crystal	space group	functional	result
IrMnZr2	P4/mmm, No. 123	r2SCAN	n(Zr 4d) per atom summed over filled states 3.1; occupied Zr 4d band center relative to the Fermi level -2.39 eV; n(Mn 3d) per atom summed over filled states 5.7; occupied Mn 3d band center relative to the Fermi level -2.40 eV; n(Ir 5d) per atom summed over filled states 8.0; occupied Ir 5d band center relative to the Fermi level -3.39 eV
Na2SeO3	P21/c	r2SCAN	n(Se 4p) per atom summed over filled states 2.1; mean energy of the filled selenium 4p states measured from the valence band edge -4.65 eV; n(O 2p) per atom summed over filled states 5.0; mean energy of the filled oxygen 2p states measured from the valence band edge -2.35 eV